{"formula": "tetragonal beryllium telluride (BeTe)", "sg": "P4_2/mnm", "case": "ε_[110] = -2%, uniaxial", "xc": "AM05", "average electronic part of the relative permittivity": 7.067, "zero-frequency electronic refractive index (directional average)": 2.658, "measured": "unstrained BeTe (F-43m): refractive index = 2.65 (at 589 nm); unstrained BeTe (zinc blende, F-43m): electronic permittivity = 7 (298 K, infrared reflection)"}
{"formula": "orthorhombic MoW2N6", "sg": "C222", "case": "at a pressure of 1 GPa", "xc": "HLE16", "remark": "doubtful", "average electronic part of the relative permittivity": 14.59, "zero-frequency electronic refractive index (directional average)": 3.820}
{"formula": "rhombohedral MgHgS2", "sg": "R3m", "xc": "GGA-PBEsol", "remark": "doubtful", "average electronic part of the relative permittivity": 6.918, "κL perpendicular to c at 300 K [W/(m K)]": 4.495, "zero-frequency electronic refractive index (directional average)": 2.630}
{"formula": "Rb2SeCl4IBr", "sg": "I4mm", "case": "+2.4% biaxial strain in the (110) plane", "xc": "r2SCAN meta-GGA", "average electronic part of the relative permittivity": 3.688, "zero-frequency electronic refractive index (directional average)": 1.921}
{"formula": "rhombohedral ScIn3O6", "sg": "R3", "case": "lattice parameters set to YIn3O6 values", "xc": "HLE16", "average electronic part of the relative permittivity": 4.194, "zero-frequency electronic refractive index (directional average)": 2.048, "optical birefringence (extraordinary minus ordinary)": -0.061}
{"formula": "monoclinic CaPbCdO2ICl", "sg": "Cm", "xc": "r2SCAN meta-GGA", "average electronic part of the relative permittivity": 4.335, "zero-frequency electronic refractive index (directional average)": 2.082}
{"formula": "Al4Sn2TeS", "sg": "I-4", "xc": "GGA-PBEsol", "remark": "doubtful", "average electronic part of the relative permittivity": 14.03, "zero-frequency electronic refractive index (directional average)": 3.745}
{"formula": "orthorhombic BaSr3SSe3", "sg": "Pmmm", "xc": "r2SCAN meta-GGA", "average electronic part of the relative permittivity": 4.622, "zero-frequency electronic refractive index (directional average)": 2.150}
{"formula": "monoclinic AgAlSeTe", "sg": "Cc", "xc": "GGA-PBEsol", "remark": "doubtful", "average electronic part of the relative permittivity": 8.361, "zero-frequency electronic refractive index (directional average)": 2.892}
{"formula": "tetragonal LiCa2NSe", "sg": "P4/mmm", "xc": "AM05", "remark": "doubtful", "average electronic part of the relative permittivity": 6.793, "zero-frequency electronic refractive index (directional average)": 2.606}
{"formula": "orthorhombic magnesium silicon nitride", "xc": "DFT-LDA", "average electronic part of the relative permittivity": 4.330, "zero-frequency electronic refractive index (directional average)": 2.081}
{"formula": "orthorhombic Be2SiCN4", "sg": "I2_12_12_1", "xc": "r2SCAN meta-GGA", "average electronic part of the relative permittivity": 4.435, "zero-frequency electronic refractive index (directional average)": 2.106}
{"formula": "orthorhombic Li2RbPSe2S2", "sg": "Fmm2", "xc": "GGA-PBEsol", "average electronic part of the relative permittivity": 4.662, "zero-frequency electronic refractive index (directional average)": 2.159}
{"formula": "trigonal SrAg2S2", "sg": "P-3m1", "xc": "GGA-PBEsol", "remark": "doubtful", "average electronic part of the relative permittivity": 7.888, "zero-frequency electronic refractive index (directional average)": 2.809}
{"formula": "rhombohedral MgZnTiSnO6", "sg": "R3", "xc": "r²SCAN+D3(BJ)", "average electronic part of the relative permittivity": 4.403, "zero-frequency electronic refractive index (directional average)": 2.098, "optical birefringence (extraordinary minus ordinary)": -0.185}
{"formula": "triclinic AuInTeSe", "sg": "P1", "xc": "r²SCAN+D4", "remark": "doubtful", "average electronic part of the relative permittivity": 8.856, "zero-frequency electronic refractive index (directional average)": 2.976}
{"formula": "Ca2SnO4", "sg": "Pbam", "xc": "r2SCAN meta-GGA", "average electronic part of the relative permittivity": 3.661, "zero-frequency electronic refractive index (directional average)": 1.913}
{"formula": "CsCa2TaO5", "sg": "Immm", "xc": "DFT-LDA", "average electronic part of the relative permittivity": 4.287, "zero-frequency electronic refractive index (directional average)": 2.071}
{"formula": "triclinic Ga2Al2S2TeSe3", "sg": "P1", "xc": "r2SCAN meta-GGA", "average electronic part of the relative permittivity": 5.972, "zero-frequency electronic refractive index (directional average)": 2.444}
{"formula": "orthorhombic Ba4Li3AgSb4", "sg": "Imm2", "xc": "r2SCAN meta-GGA", "remark": "doubtful", "average electronic part of the relative permittivity": 9.261, "zero-frequency electronic refractive index (directional average)": 3.043}
{"formula": "triclinic K6B2Sb2AsP", "sg": "P1", "xc": "GGA-PBEsol", "average electronic part of the relative permittivity": 5.136, "zero-frequency electronic refractive index (directional average)": 2.266}
{"formula": "orthorhombic TaNbP2O10", "sg": "Amm2", "xc": "N12", "average electronic part of the relative permittivity": 3.641, "zero-frequency electronic refractive index (directional average)": 1.908}
{"formula": "trigonal AcHgO6I", "sg": "P312", "case": "ε_biax = +1% in the (10-10) plane", "xc": "r2SCAN meta-GGA", "average electronic part of the relative permittivity": 3.822, "zero-frequency electronic refractive index (directional average)": 1.955}
{"formula": "Y5InN6", "sg": "P2/m", "xc": "GGA-PBEsol", "remark": "doubtful", "average electronic part of the relative permittivity": 10.25, "zero-frequency electronic refractive index (directional average)": 3.201}